At the DFT-r2SCAN level, GaLiNa2P2 (#72) shows a m_h* (∥ a) of 0.55 m_0, a hole effective mass along [001] of 0.66 m_0 and an effective mass of holes in the b direction of 2.4 m_0.
At the r2SCAN+rVV10 level, K3Na5Cl8 (R-3m) shows a m* of holes parallel to the (001) plane of 3.9 m_0 and a hole effective mass along [001] of 3.5 m_0.
When Se (trigonal, P3121) is measured, the hole mass is 1.4 m_e (density-of-states). At the r2SCAN+rVV10 level, elemental selenium (#9) shows a hole eff. mass (20° from ab-plane normal) of 0.41 m_0, a hole mass 2° off [10−1] of 1.9 m_0 and an effective mass of holes in the b direction of 2.7 m_0.
According to r2SCAN+rVV10, Fr3IF2 (Immm) has a m_h* (∥ a) of 1.4 m_0 and an effective mass of holes in the b direction of 2.2 m_0.